DFT results

| Compound | System | Theory | Remark | ⁷¹Ga quadrupole coupling constant (C_Q) [MHz] |
|---|---|---|---|---|
| low-density a-InGaZnO₄ (ρ = 4.75 g/cm³) | Ga atom (bonded to 4 O at 1.85 to 1.88 Å), defect-free, melt-quenched sample 5 | HSE06 on r2SCAN geometries | such values missed their lab check; a learned potential made the glass | 5.9 |